DFT results

Q: What does DFT (r2SCAN) give for Zr at the coincidence-site interface formed by Ru(0001) and 3C-SiC(111) with Si termination (areal solute density 1/0.76 nm⁻², commensurate 4:3 surface cells, θ = 30°, ε(SiC) = 1.4%, 1.4%) (remark: not checked against measurements; an idealized interface, with no sites tried inside the SiC)?
A: The impurity segregation energy from substitutional solution in bulk ruthenium, energetically most favourable site (negative if bound) is -1.62 eV.

Q: What does DFT (PBEsol) give for S at the (20-21)[1-210] symmetric tilt grain boundary in hcp Ru (one solute atom per 0.72 nm²) (remark: the same calculation in r2SCAN missed its lab check)?
A: The impurity segregation energy from substitutional solution in bulk ruthenium, energetically most favourable site (negative if bound) is -1.59 eV.

Q: What does DFT (PBEsol) give for Mo segregated to the coincidence interface between Ru(0001) and N-terminated TaN(0001) in the WC structure (areal solute density 1/1.01 nm⁻², commensurate 16:13 surface cells, θ = 13.9°, ε(TaN) = 2.2%, 2.2%) (remark: not checked against measurements; an idealized interface, with no sites tried inside the TaN)?
A: The impurity segregation energy from substitutional solution in bulk ruthenium, energetically most favourable site (negative if bound) is -0.95 eV.

Q: What does RPBE give for Cl-doped Ru(0001)/bcc Ta(110) coincidence interface (one solute atom per 0.76 nm², with Ta strained 0.2% and -1.8% to fit a 6:5 surface-cell match at 19.5° rotation) (remark: not checked against measurements; an idealized interface, with no sites tried inside the Ta)?
A: The impurity segregation energy from substitutional solution in bulk ruthenium, energetically most favourable site (negative if bound) is -1.42 eV.